| Crystal | Space group | Theory | Occupation n_5p per Ba atom | Barycentre of the filled part of the Ba 5p band referenced to the valence band edge Ev [eV] | Occupation n_6d per Pu atom | Barycentre of the filled part of the Pu 6d band referenced to the valence band edge Ev [eV] | Occupation n_5f per Pu atom | Barycentre of the filled part of the Pu 5f band referenced to the valence band edge Ev [eV] |
|---|---|---|---|---|---|---|---|---|
| cubic Ba6O8Pu | Fm-3m, No. 225 | r²SCAN+U | 5.9 | -12.01 | 1.5 | -2.82 | 4.8 | -1.16 |